r²SCAN, from the optical spectrum gives Ga4Pt4K (space group No. 97) an intraband plasma frequency of 5.30 eV. DFT (r2SCAN) predicts that V2RuSi (space group F-43m) has a largest local moment of 1.79 μB, a magnetisation μ0M of 0.44 T, a magnitude of the spin polarisation P at the Fermi energy of 89 % and an E(lowest non-FM order) − E(FM) of 50 meV per magnetic atom. r²SCAN with spin-orbit coupling predicts that SbSeI (space group No. 156) has a ΔE_valley (VBM, r2SCAN) of 0.000 meV. rev-vdW-DF2 gives ordered SClI (space group No. 15) a calculated bandgap of 0.81 eV. r²SCAN+rVV10 predicts that BeNaF3 (space group No. 14) has an E_form of -3.33 eV/atom. DFT (r2SCAN) predicts that GaMg2CaN3 (space group No. 186) has an E_form of -0.88 eV/atom. DFT (r2SCAN) predicts that Co2MoU (space group No. 17) has a mean atomic volume of 14.0 Å3/atom. DFT (r2SCAN) predicts that TaHfInN4 (space group No. 46) has an E_form of -1.15 eV/atom.